Task: estimate the DFT (r2SCAN) result for LiNb₂VO₈ (space group No. 59).
Answer: largest spin moment on one atom 0.000 μB

Q: What does hybrid DFT (HSE06) give for FeSe (space group Cmme) (at 4 GPa)?
A: The largest spin moment on one atom is 2.999 μB.